Computed values

Tricarbonyl(cycloheptatriene)molybdenum adsorbed on a full inhibitor layer of butylphosphonic acid (bound by BuPO3H2 → PC4H10O3* + ½ H2; 5.4 per nm²) on clean (110) surface of tungsten (in-plane cell area 1.48 nm²) was studied in r2SCAN+rVV10, where its shortest H···H distance between the molecule and an inhibitor equals 2.23 Å, its h(Mo) of the precursor above the uppermost heavy atom of the unperturbed layer equals 2.3 Å and its net QTAIM (Bader) charge of the adsorbed species equals -0.26 e.

Within transition-state theory on rev-vdW-DF2//r2SCAN+rVV10, the reaction [C4H3S]* + Mo(CO)6 → [C4H3S]Mo(CO)5* + CO at a full inhibitor layer of thiophene (bound by thiophene → C4H3S* + ½ H2; 3.9 per nm²) on TiN(100) (clean surface) (1.78 nm² supercell, gas pressure 10 Pa) (remark: not checked against measurements; other bonds change too; with estimated vibrations) is found to have a common logarithm of the rate coefficient for the reverse process (per second) at 250 °C of 12.8.

Within HSE06-D3(BJ)//r2SCAN+rVV10, the reaction Mo(C6H6)(C6H6·H)* + H2 → MoH(C6H6)* + C6H6·H2 on methylated amorphous SiO2 (a model of SiOCH), with 2.8 Si-CH3 and 1.4 OH per nm², carrying the product of O-H* + Mo(C6H6)2 → O-Mo(C6H6)(C6H6·H)* (in-plane cell area 1.45 nm²) (remark: not checked against measurements; a lower path may exist; one patch of a glass that a learned potential made; the slab may have a lower form) is found to have an activation barrier from the adsorbed state of 0.89 eV and an energy of the transition state with respect to the separated reactants of 0.81 eV.

Within r2SCAN+rVV10, the reaction O-H* + ZnEt2 → O-ZnEt* + C2H6 (ZnEt2 = diethylzinc) at a full inhibitor layer of (dimethylamino)trimethylsilane (bound by SiMe3(NMe2) + H* → SiC3H9* + C2H7N; 2.5 per nm²) on a-HfO$_{2}$ slab with 6.7 surface OH per nm² (in-plane cell area 1.19 nm²) (remark: one patch of a glass that a learned potential made) is found to have a QTAIM charge of the reacting O atom at the transition state of -1.31 e, a QTAIM charge of the reacting H atom at the transition state of 0.51 e, a QTAIM charge of the reacting Zn atom at the transition state of 0.95 e and a QTAIM charge of the reacting C atom at the transition state of -0.38 e.

Within transition-state theory on optB88-vdW//r2SCAN+rVV10, the reaction C4H11OSi* → CH2* + C3H9OSi* at a full inhibitor layer of methoxytrimethylsilane (bound by SiMe3(OMe) → SiC4H11O* + ½ H2; 2.5 per nm²) on clean (0001) surface of ruthenium (in-plane cell area 1.57 nm²) (remark: r2SCAN+rVV10 missed its lab check on layers' densities and losses; an unconfirmed saddle; some of the layer's molecules broke further as it was packed; with estimated vibrations) is found to have an Arrhenius activation energy of the forward reaction at 250 °C of 0.27 eV, a log10 of the forward rate constant in s⁻¹ at 250 °C of 10.9 and a base-10 logarithm of the per-site forward rate in s⁻¹ at 250 °C, assuming no reverse reaction of 10.9.

The reaction Al(iBu)3 → C12H26Al* + H* (by C-H scission; Al(iBu)3 = triisobutylaluminium) at a full inhibitor layer of aniline (bound by aniline → C6H6N* + ½ H2; 5.4 per nm²) on clean (111) surface of copper (in-plane cell area 1.48 nm²) was studied in optB88-vdW//r2SCAN+rVV10 (remark: not checked against measurements; a surface atom is drawn up, over an unknown barrier; other bonds change too), where its ΔE, separated reactants → adsorbed products equals 0.52 eV.

The reaction Co(C5H5)(CO)* + H2 → CoH(CO)* + CpH on amorphous Si3N4 with 4.3 NH2 and 4.3 NH per nm², carrying the product of CoCp(CO)2 → Co(C5H5)(CO)* + CO (1.16 nm² cell) was studied in r2SCAN+rVV10 (remark: its edge-sharing tetrahedra may be unusually reactive; one patch of a glass that a learned potential made; the precursor's own reaction is doubtful; the reference surface relaxed to a lower form; the slab has a lower form), where its Co–H bond length of the newly formed bond in the product equals 1.58 Å.

Within transition-state theory on optB88-vdW//r2SCAN+rVV10, bis(ethylcyclopentadienyl)ruthenium adsorbed on a full inhibitor layer of aniline (bound by aniline + OH* → C6H6N* + H2O; 2.7 per nm²) on native oxide of molybdenum, modeled as amorphous MoO$_{3}$ with 4.1 OH per nm² (in-plane cell area 1.46 nm²) (remark: not checked against measurements; one patch of a glass that a learned potential made; with estimated vibrations) is found to have an Arrhenius E$_{a}$ for molecular desorption at 250 °C of 1.16 eV, a 150 °C rate constant for desorption as the intact molecule, as log10(k/s⁻¹) of 4.4, a 250 °C rate constant for desorption as the intact molecule, as log10(k/s⁻¹) of 7.0 and a 350 °C rate constant for desorption as the intact molecule, as log10(k/s⁻¹) of 8.8.

Within transition-state theory on rev-vdW-DF2//r2SCAN+rVV10, the reaction WF6 → WF5* + F* at a full inhibitor layer of bis(dimethylamino)dimethylsilane (bound by SiMe2(NMe2)2 + H* → SiC4H12N* + C2H7N; 1.8 per nm²) on a-Al$_{2}$O$_{3}$ slab with 7.2 surface OH per nm² (1.11 nm² supercell, gas pressure 10 Pa) (remark: not checked against measurements; a product has no bond to the surface, and might desorb; a surface atom is drawn up, over an unknown barrier; from a constrained structure, not a true saddle; one patch of a glass that a learned potential made; other bonds change too; the slab has a lower form; the top may be a constrained point on the way into the layer; with estimated vibrations) is found to have a log₁₀ of the net reaction rate per surface site (s⁻¹) at 250 °C, side reactions ignored of -1.5 and a log₁₀ of the net reaction rate per surface site (s⁻¹) at 400 °C, side reactions ignored of -1.4.

The reaction O-H* + HfCp(NMe2)3 → O-Hf(NMe2)3* + CpH (HfCp(NMe2)3 = (cyclopentadienyl)tris(dimethylamido)hafnium) on hydroxylated h-La$_{2}$O$_{3}$(0001) with 10.0 OH nm⁻² (1.20 nm² supercell, gas pressure 10 Pa) was studied in transition-state theory on rev-vdW-DF2//r2SCAN+rVV10 (remark: this method missed its lab check on sticking probabilities; a lower path may exist; includes a rearrangement of the surface; other bonds change too; the slab has a lower form; the surface has many forms, and lower ones may exist; with estimated vibrations), where its log10 of the rate constant from the adsorbed state in s⁻¹ at 250 °C equals 7.6.

The reaction Si-H* + Ge2H6 → Si-GeH2(GeH3)* + H2 on Si(110), with one H on each top Si atom (1.25 nm² cell) was studied in ωB97M-V//r2SCAN+rVV10 (remark: r2SCAN+rVV10 missed its lab check on barriers; a lower path may exist), where its activation barrier from the adsorbed state equals 2.97 eV and its energy of the transition state with respect to the separated reactants equals 2.65 eV.

Within transition-state theory on r2SCAN+rVV10, the reaction Al(iBu)3 → C12H26Al* + H* (by C-H scission; Al(iBu)3 = triisobutylaluminium) at a full inhibitor layer of aniline (bound by aniline → C6H6N* + ½ H2; 2.6 per nm²) on bare Mo(110) (1.54 nm² cell, gas at 10 Pa) (remark: not checked against measurements; from a constrained structure, not a true saddle; the final products' energy is unknown; with estimated vibrations) is found to have a log₁₀ of the net reaction rate per surface site (s⁻¹) at 150 °C, side reactions ignored of -25.7, a log₁₀ of the net reaction rate per surface site (s⁻¹) at 250 °C, side reactions ignored of -21.5 and a log₁₀ of the net reaction rate per surface site (s⁻¹) at 350 °C, side reactions ignored of -18.6.

The reaction [C4H9S]* + Hf(NMe2)4 → NMe2* + [C4H9S]Hf(NMe2)3 (Hf(NMe2)4 = tetrakis(dimethylamido)hafnium) at a full inhibitor layer of butanethiol (bound by BuSH → C4H9S* + ½ H2; 6.5 per nm²) on bare NiAl(110) (0.92 nm² cell, gas at 10 Pa) was studied in transition-state theory on r2SCAN+rVV10 (remark: not checked against measurements; a by-product's leaving isn't counted; a higher saddle may lie on the way; a surface atom is drawn up, over an unknown barrier; an inhibitor lifts off the surface, over an unknown barrier; crowded by its periodic images; from a constrained structure, not a true saddle; includes a rearrangement of the surface; the products lie above the transition state; the separated products may be too high; the top may be a constrained point on the way into the layer; with estimated vibrations), where its log₁₀ of the net reaction rate per surface site (s⁻¹) at 150 °C, side reactions ignored equals -36.4, its log₁₀ of the net reaction rate per surface site (s⁻¹) at 250 °C, side reactions ignored equals -28.9 and its log₁₀ of the net reaction rate per surface site (s⁻¹) at 350 °C, side reactions ignored equals -24.5.